{"compound": "Si0.5Ge0.5(100)-(2×1), with one H on each dimer atom", "system": "etch step (*Ge)2SiH2 + H(g) → (*Ge)SiH3 + *Ge• (H• breaking the Si-Ge back bond, from the Si side; once the site has reacted with 1 H2), at a site where one Si atom starts bonded to H at 1.49, H at 1.49, Ge at 2.38, Ge at 2.38 Å, 1.22 nm² cell", "method": "r2SCAN+rVV10", "remark": "one random arrangement of the alloy", "zero-point energy correction to the reaction energy, from separated reactants to product [eV]": 0.19}
{"compound": "bare p(2×2) reconstruction of Si(100), dimers buckled", "system": "reaction HfCp(NMe2)3 → Hf(C5H5)(NMe2)2* + NMe2* (dissociative adsorption), lateral cell area of 1.18 nm²", "method": "r2SCAN+rVV10", "zero-point energy correction to the reaction energy from the separated reactants to the product [eV]": 0.06}
{"compound": "silanol-terminated SiO2(101) in the α-cristobalite structure, α_OH = 4.9 OH/nm² (single silanols only)", "system": "reaction O-Hf(NEtMe)3* + MeNH2 → O-Hf(NHMe)(NEtMe)2* + HNEtMe (co-reactant's ligand exchange; following O-H* + Hf(NEtMe)4 → O-Hf(NEtMe)3* + HNEtMe; the grafted Hf is bonded to one O and one OH of the surface), lateral cell area of 1.63 nm²", "method": "r2SCAN+rVV10", "remark": "other bonds change too", "zero-point energy correction to the reaction energy from the separated reactants to the separated products [eV]": 0.05}
{"compound": "m-HfO2(001), clean surface", "system": "etch step *HfCl2 + HCl(g) → *HfCl2-Cl + H (on 1 O) (HCl splitting its H-Cl bond; once the site has reacted with 2 HCl), A = 1.06 nm² per surface cell", "method": "r2SCAN+rVV10", "remark": "the surface is metastable, as it has a lower form", "zero-point energy correction to the reaction energy, from separated reactants to product [eV]": 0.14}
{"compound": "amorphous Si3N4 with 4.3 NH2 and 4.3 NH per nm²", "system": "etch step (*N)3SiF + HF(g) + H2O(g) → (*N)2SiF2 + *NH + H2O(g) (HF breaking the Si-N back bond, with H2O as the proton's relay), four-coordinate silicon site, initial bond distances 1.59 Å to fluorine and 1.73, 1.76 and 1.78 Å to nitrogen, 1.16 nm² cell", "method": "r2SCAN+rVV10", "remark": "its edge-sharing tetrahedra may be unusually reactive; one patch of a glass that a learned potential made; one site of one small amorphous model; the surface is metastable, as it has a lower form", "zero-point energy correction to the reaction energy, from separated reactants to separated products [eV]": 0.13}
{"compound": "bilayer-stepped 4H-SiC(000-1), otherwise H-saturated", "system": "reaction SiH3Cl(g) → SiH3* + Cl* (dissociative adsorption) at two neighbouring atoms of a step's edge (bare Si and bare Si), lateral cell area of 2.62 nm²", "method": "r2SCAN+rVV10", "remark": "a structure isn't fully relaxed; its electronic state is in doubt", "zero-point energy correction to the reaction energy from the separated reactants to the product [eV]": 0.06}
{"compound": "otherwise hydrogen-terminated Ge(001) 2x1 surface", "system": "reaction SiH2Cl* + H* → SiH2* + HCl(g) (elimination from an adsorbed fragment; the group's Cl leaves with the other site's H) at neighbouring atoms of two dimers in one row (Ge-SiH2Cl and Ge-H), lateral cell area of 2.56 nm²", "method": "r2SCAN+rVV10", "remark": "the path's product lies well above the lowest", "ΔE_ZPE of the reaction, with the products at infinite separation [eV]": -0.08}
{"compound": "bare Mo(110) surface", "system": "reaction W(CO)5* → W(CO)4* + CO* (further dissociation; following W(CO)6 → W(CO)5* + CO*; the grafted W is bonded to four Mo of the surface), lateral cell area of 1.12 nm²", "method": "r2SCAN+rVV10", "remark": "the initial surface has a lower form", "ZPE contribution to the reaction energy ΔE [eV]": -0.03}